DFT results

Ru(EtCp)2 adsorbed on bare wurtzite ZnO(10-10) (coverage 0.54 per nm², intact) was studied in r2SCAN+rVV10, where its deformation energy of the surface equals 0.62 eV, its deformation energy of the adsorbate equals 0.34 eV, its interaction energy of the deformed adsorbate and surface equals -2.43 eV and its nonlocal dispersion term of the adsorption energy equals -0.77 eV.
InMe3 adsorbed on Ge(111), with one H on each top Ge atom (coverage 0.80 × 10¹⁴ cm⁻², molecular state) was studied in r2SCAN+rVV10 (remark: at best metastable, as a reacted form is lower in r2SCAN+rVV10), where its deformation energy of the surface equals 0.01 eV, its deformation energy of the adsorbate equals 0.01 eV, its interaction energy of the deformed adsorbate and surface equals -0.45 eV and its nonlocal dispersion term of the adsorption energy equals -0.26 eV.
Within r2SCAN+rVV10, C2H4 adsorbed on fluorinated anatase TiO2(101), with 5.2 terminal F and 5.2 bridging F per nm² (coverage 0.86 per nm², intact) is found to have a deformation energy of the surface of 0.01 eV, a deformation energy of the adsorbate of 0.00 eV, an interaction energy of the deformed adsorbate and surface of -0.24 eV, a nonlocal dispersion term of the adsorption energy of -0.14 eV, a zero-point energy change on adsorption of 0.03 eV and a highest harmonic wavenumber of the adsorbate of 3223 cm-1.
Within r2SCAN+rVV10, aniline adsorbed on AlN(10-10), with one OH on each top Al and one H on each top N (coverage 1.08 × 10¹⁴ cm⁻², molecular state) (remark: the surface is metastable, as it has a lower form) is found to have a deformation energy of the surface of 0.19 eV, a deformation energy of the adsorbate of 0.02 eV, an interaction energy of the deformed adsorbate and surface of -0.92 eV and a nonlocal dispersion term of the adsorption energy of -0.29 eV.
(allyl)(cyclopentadienyl)palladium adsorbed on bare Cu(111) (coverage 1.14 × 10¹⁴ cm⁻², molecular state) was studied in r2SCAN+rVV10 (remark: partly dissociated, with a bond stretched by over 18%), where its deformation energy of the surface equals 0.36 eV, its deformation energy of the adsorbate equals 4.93 eV, its interaction energy of the deformed adsorbate and surface equals -7.16 eV and its nonlocal dispersion term of the adsorption energy equals -0.94 eV.
bare m-HfO2(-111) with adsorbed CF (coverage 0.76 × 10¹⁴ cm⁻², molecular state) was studied in r2SCAN+rVV10 (remark: at best metastable, as a reacted form is lower in r2SCAN+rVV10; a bond of the surface opens), where its deformation energy of the surface equals 1.33 eV, its deformation energy of the adsorbate equals 0.10 eV, its interaction energy of the deformed adsorbate and surface equals -4.08 eV, its nonlocal dispersion term of the adsorption energy equals -0.14 eV, its zero-point energy change on adsorption equals 0.11 eV and its highest harmonic wavenumber of the adsorbate equals 1173 cm-1.
clean amorphous Al2O3 with adsorbed SiH2Cl2 (coverage 0.90 × 10¹⁴ cm⁻², molecular state) was studied in r2SCAN+rVV10 (remark: one small patch, and a learned potential made the glass; at best metastable, as a reacted form is lower in r2SCAN+rVV10), where its deformation energy of the surface equals 0.15 eV, its deformation energy of the adsorbate equals 0.07 eV, its interaction energy of the deformed adsorbate and surface equals -0.87 eV, its nonlocal dispersion term of the adsorption energy equals -0.21 eV, its zero-point energy change on adsorption equals 0.02 eV and its highest harmonic wavenumber of the adsorbate equals 2329 cm-1.
EtOH adsorbed on Si(111), with one F on each top Si atom (coverage 0.87 × 10¹⁴ cm⁻², molecular state) was studied in r2SCAN+rVV10 (remark: an idealized termination), where its deformation energy of the surface equals 0.27 eV, its deformation energy of the adsorbate equals 0.02 eV, its interaction energy of the deformed adsorbate and surface equals -0.71 eV and its nonlocal dispersion term of the adsorption energy equals -0.22 eV.
Within r2SCAN+rVV10, bis(cyclopentadienyl)ruthenium adsorbed on a bare Pt(111) slab (coverage 0.94 × 10¹⁴ cm⁻², molecular state) (remark: the program warned about an electronic state; partly dissociated, with a bond stretched by over 18%) is found to have a deformation energy of the surface of 0.30 eV, a deformation energy of the adsorbate of 6.56 eV, an interaction energy of the deformed adsorbate and surface of -9.10 eV and a nonlocal dispersion term of the adsorption energy of -1.13 eV.
Si2H6 adsorbed on the hydroxylated bixbyite In2O3 (111) surface (3.4 bridging OH nm⁻²) (coverage 0.56 × 10¹⁴ cm⁻², molecular state) was studied in r2SCAN+rVV10 (remark: at best metastable, as a reacted form is lower in r2SCAN+rVV10; a bond of the surface opens), where its deformation energy of the surface equals 0.71 eV, its deformation energy of the adsorbate equals 0.85 eV, its interaction energy of the deformed adsorbate and surface equals -2.35 eV and its nonlocal dispersion term of the adsorption energy equals -0.34 eV.
Within r2SCAN+rVV10, Hf(NMe2)4 adsorbed on GaN(0001), with H on three in four of the top Ga atoms (coverage 0.95 × 10¹⁴ cm⁻², molecular state) (remark: the slab has an unscreened polarization field; a bond of the surface opens) is found to have a deformation energy of the surface of 2.11 eV, a deformation energy of the adsorbate of 2.71 eV, an interaction energy of the deformed adsorbate and surface of -7.58 eV and a nonlocal dispersion term of the adsorption energy of -1.11 eV.
atomic nitrogen on the bare Ni(100) surface (surface concentration 1.04E14 cm-2) was studied in r2SCAN+rVV10, where its deformation energy of the surface equals 0.13 eV, its interaction energy of the deformed adsorbate and surface equals -6.12 eV, its nonlocal dispersion term of the adsorption energy equals -0.13 eV, its zero-point energy change on adsorption equals 0.09 eV and its highest harmonic wavenumber of the adsorbate equals 588 cm-1.